{"formula": "protolytic elimination of HCl from SiHCl(NH₂)₂ + NH₃ to form SiH(NH₂)₃ in the gas phase", "xc": "PBE0-D3(BJ)//ωB97X-D3(BJ)", "remark": "the same calculation in ωB97M-V missed its lab check on activation energies", "TS enthalpy at 298 K relative to separated reactants (singlet pathway, step 2 of 2) [kJ/mol]": -1.7}
{"formula": "amorphous indium gallium zinc oxide with an atomic ratio of In:Ga:Zn = 2:3:1", "case": "O atom (bonded to 1 In and 2 Ga; 3.10 Å from the defect) at an O vacancy (charge 0; the missing O was bonded to 1 In and 2 Ga; nearest metals Ga at 1.5 Å, In at 1.9 Å, Ga at 2.4 Å, Ga at 3.3 Å and Ga at 3.7 Å)", "xc": "HSE06 on r²SCAN geometries", "remark": "such values missed their lab check; a learned potential made the glass", "electric quadrupole coupling constant C_Q of the O-17 nucleus [MHz]": 6.84}
{"formula": "Ge(110) surface with each topmost Ge atom bonded to one H atom", "case": "etch step (*Ge)(*GeH)2GeF + HF(g) + NH3(g) → (*GeH)2GeF2 + *GeH + NH3(g) (HF breaking the Ge-Ge back bond, with NH3 as the proton's relay), 1.36 nm² cell", "xc": "r²SCAN+rVV10", "remark": "not checked against measurements", "total binding energy of the two coadsorbed reactants relative to the free molecules and surface (negative if bound) [eV]": -1.08, "overall reaction energy (isolated reactants to isolated products) [eV]": -0.05, "energy change on forming the adsorbed products from the separated reactants [eV]": -0.33, "E_des of the gaseous product [eV]": 0.28}
{"formula": "elementary step AlI₂(ads) + CuCl(ads) → AlClI₂(ads) + Cu(ads) on θ-CuAl₂(101) (Al/Cu termination)", "xc": "harmonic transition-state theory on rev-vdW-DF2", "remark": "this method missed its lab check on barriers; the saddle is only one stage's, and another may be higher; DFT didn't follow the whole path", "log10 of the forward rate constant in site⁻¹ s⁻¹ at 200 °C and unit coverages": 12.1, "log10 of the forward rate constant in site⁻¹ s⁻¹ at 300 °C and unit coverages": 12.2, "log10 of the forward rate constant in site⁻¹ s⁻¹ at 400 °C and unit coverages": 12.2, "log10 of the backward rate constant in site⁻¹ s⁻¹ at 300 °C and unit coverages": 9.7}